DFT results

Formula & Space group & System & Theory & Remark & Specific surface energy [J/m^2] \\
\hline
GeNi(001) surface & P4/nmm, #129 & 14.4 Å slab & HSEsol+SOC & doubtful: it includes the strain energy of another functional's geometry & 1.72 \\
NbRu$_{2}$Ti(110) surface & P4/mmm, #123 & 10.8 Å slab & PET-OMAD-S (machine-learned potential) & - & 2.35 \\